Calculated properties

Formula & Symmetry & Case & Theory & Result \\
\hline
CaHOF & Pmn21 & (010) face, 11.1 Å slab & DFT (PBEsol) & surface energy σ 0.45 J m-2 \\
Hf4FeNiAs2 & Pm & - & HSE06 hybrid DFT & DOS within ~0.4 eV of E_F 0.469 states/eV per atom \\
NiAgCu2 & R-3m & (11-20) face, 6.6 Å slab & HSE06 hybrid DFT & work function φ 4.15 eV \\
Li2CN2 & I4/mmm & (100) surface, 3.7 Å film & PBE0@PBE & theoretical lowest direct band-gap energy E_dir 5.184 eV \\